Computed values

[r2SCAN meta-GGA] monoclinic PtTe5(001) surface in P2/m: surface energy = 0.09 J/m²
[r2SCAN meta-GGA] rhombohedral TiHf3N4(01-15) surface in R-3m: surface energy = 1.89 J/m²
[r2SCAN meta-GGA] orthorhombic Pd4Ca3As4(111) surface in Pmmm: surface energy = 0.91 J/m²
[r2SCAN meta-GGA] rhombohedral Ti15RhS32(110) surface in R3m: surface energy = 0.44 J/m²
[r2SCAN+rVV10] triclinic BiAg3Te4(1-10) surface in P-1: surface energy = 0.42 J/m²
[r2SCAN meta-GGA] triclinic Ti6PrSb7O24(101) surface in P1: surface energy = 0.91 J/m²
[r2SCAN meta-GGA] tetragonal Mn2Si(001) surface in I4/mmm: surface energy = 2.41 J/m²
[r2SCAN meta-GGA] cubic Pd24Co7Zr(210) surface in Pm-3m: surface energy = 1.85 J/m²
[r2SCAN+rVV10] monoclinic C2HN7O6(021) surface in P21/c: surface energy = 0.19 J/m²
[r2SCAN+rVV10] Cd4TeSeS2 in I-42m, (103) surface: surface energy = 0.61 J/m²
[r2SCAN meta-GGA] monoclinic La3B2N5(101) surface in P21/c: surface energy = 1.18 J/m²
[r2SCAN meta-GGA] rhombohedral SnAu6Pd12(0001) surface in R-3: surface energy = 1.27 J/m²